Simulation summary

r2SCAN+rVV10 run on Y(BH₄)Br₂ [C2/m] finished: ρ = 3.10 g/cm^3, decomposition energy (negative if stable) = 37 meV atom⁻¹, cohesive energy Ec = 3.77 eV/atom
r2SCAN+rVV10 run on TlCu₂NbS₄ [Pbcm] finished: ρ = 5.09 g/cm^3, decomposition energy (negative if stable) = 0 meV atom⁻¹, cohesive energy Ec = 4.44 eV/atom
r2SCAN run on scheelite-type CaMoO₄ [I4₁/a] finished: ρ = 4.27 g/cm^3, cohesive energy Ec = 5.93 eV/atom [measured: density = 4.22 g/cm³ (powellite)]
PBE run on NaAlTe₂ [I4/mcm] finished: ρ = 4.27 g/cm^3, decomposition energy (negative if stable) = 11 meV atom⁻¹, cohesive energy Ec = 3.01 eV/atom
r2SCAN run on TaNiP [Pnma] finished: ρ = 11.76 g/cm^3, decomposition energy (negative if stable) = -4 meV atom⁻¹, cohesive energy Ec = 6.14 eV/atom, D(EF) = 0.13 per eV per atom
rev-vdW-DF2 run on CsLiTl2Cl6 [P3m1] finished: ρ = 4.54 g/cm^3, decomposition energy (negative if stable) = 14 meV atom⁻¹
PBE run on Cs₃HgI₅ [I4/mcm] finished: ρ = 4.32 g/cm^3, decomposition energy (negative if stable) = 13 meV atom⁻¹, cohesive energy Ec = 2.15 eV/atom
r2SCAN run on EuB₂O₃F₂ [P31m] finished: ρ = 5.46 g/cm^3, decomposition energy (negative if stable) = 34 meV atom⁻¹, cohesive energy Ec = 6.24 eV/atom
r2SCAN+rVV10 run on MgSeO₃ [Pnma] finished: ρ = 4.48 g/cm^3, decomposition energy (negative if stable) = 17 meV atom⁻¹, cohesive energy Ec = 4.43 eV/atom
LDA run on xenotime YPO₄ finished: ρ = 4.42 g/cm^3 [measured: density = 4.307 g/cm³ (xenotime (zircon type), 299 K, X-ray diffraction)]
r2SCAN+U run on PbBeMnO4 [Pnma] finished: ρ = 6.75 g/cm^3, decomposition energy (negative if stable) = 64 meV atom⁻¹
r2SCAN+rVV10 run on Bi₂GeO₅ [Cmc2₁] finished: ρ = 8.26 g/cm^3, decomposition energy (negative if stable) = -1 meV atom⁻¹, cohesive energy Ec = 4.52 eV/atom
PBE run on VS [P6₃mc] finished: ρ = 5.10 g/cm^3, decomposition energy (negative if stable) = 74 meV atom⁻¹, cohesive energy Ec = 5.12 eV/atom, D(EF) = 0.82 per eV per atom [measured: VS (phase not stated): density = 4.89 g/cm³ (specific gravity)]
r2SCAN run on ReNiIr [Ama2] finished: ρ = 18.50 g/cm^3, cohesive energy Ec = 6.60 eV/atom, D(EF) = 0.66 per eV per atom
rev-vdW-DF2 run on CdInS2Cl [Pmmn], no spin finished: ρ = 4.67 g/cm^3
r2SCAN run on NbMo₂Rh [P4₂/mmc] finished: ρ = 10.20 g/cm^3, cohesive energy Ec = 5.86 eV/atom, D(EF) = 1.37 per eV per atom
r2SCAN run on MgCu₂Be₃ [R3m] finished: ρ = 4.63 g/cm^3, decomposition energy (negative if stable) = 49 meV atom⁻¹, cohesive energy Ec = 3.57 eV/atom, D(EF) = 0.17 per eV per atom
r2SCAN+U+rVV10 run on ZnMoCl₄ [C2/m] finished: ρ = 3.37 g/cm^3, decomposition energy (negative if stable) = 96 meV atom⁻¹
r2SCAN run on MgAl₂GeO₆ [R3] finished: ρ = 4.56 g/cm^3, cohesive energy Ec = 5.77 eV/atom
r2SCAN run on Sn2AsP [P4/mmm], no spin finished: ρ = 6.30 g/cm^3, cohesive energy Ec = 3.21 eV/atom, D(EF) = 0.329 per eV per atom
r2SCAN run on β-ZrNiH [Cmcm] finished: ρ = 7.31 g/cm^3, decomposition energy (negative if stable) = 82 meV atom⁻¹, cohesive energy Ec = 4.68 eV/atom, D(EF) = 0.46 per eV per atom
r2SCAN run on TiRuAs [Ima2] finished: ρ = 8.36 g/cm^3, cohesive energy Ec = 5.41 eV/atom, D(EF) = 0.50 per eV per atom
r2SCAN run on PbMo6Se8 [R-3] finished: ρ = 7.25 g/cm^3, decomposition energy (negative if stable) = 2 meV atom⁻¹, cohesive energy Ec = 4.40 eV/atom, D(EF) = 0.47 per eV per atom [measured: Pb0.5Mo3Se4 (alloy, rhombohedral, R-3): density = 7.42 g/cm³ (directly measured density)]
r2SCAN run on LiLuSi [P6̄2m] finished: ρ = 6.23 g/cm^3, decomposition energy (negative if stable) = -53 meV atom⁻¹, cohesive energy Ec = 4.15 eV/atom, D(EF) = 0.07 per eV per atom